First-principles data

AgLuS2 (I4_1/amd, No. 141), +1.6% biaxial strain parallel to (100); DFT-PBEsol; unit-cell parameter c 11.69 angstrom; ρ_calc 7.007 g/cm3; mean NN distance 2.652 angstrom; shortest Lu nearest-neighbour distance 2.626 angstrom; maximum first-shell bond length around lutetium 2.705 angstrom; εzz (z normal to the (100) plane) -1.176 %
In2LaSn (P4/mmm, No. 123); DFT-PBE; wavenumber of the lowest-lying optical phonon at the Brillouin zone centre (negative if imaginary) 39.80 cm⁻¹
NaCl-type LaS, +2% biaxial strain in (001), no Poisson relaxation; PET-OMat-S (machine-learned potential) (remark: without LO-TO splitting); highest-frequency Γ mode without LO–TO splitting 249 cm⁻¹
K2P4S7 (C2/c, No. 15); DFT-PBEsol; V/N 24.0 A^3/atom
CdGe2O7Sn (C2, No. 5), -2.4% biaxial strain in (001), no Poisson relaxation; DFT (LDA); computed energy band gap 2.02 eV
3R-MoSSe (R3m); HSE06@PBE; computed direct band gap 2.140 eV
Hf3Zr4C2N5 (I4mm), +1.6% biaxial strain in the (001) plane, other dimensions held; DFT-PBEsol; density of electronic states g(E) within roughly 0.4 eV on either side of the Fermi level 0.271 states/eV per atom; energy relative to the unstrained structure 11.93 meV/atom; average in-plane stress (tensile positive) 9.932 GPa
As8Hf2Lu2Ni3 (P-4m2, No. 115); DFT-PBE; net magnetization 0.00 μ_B/atom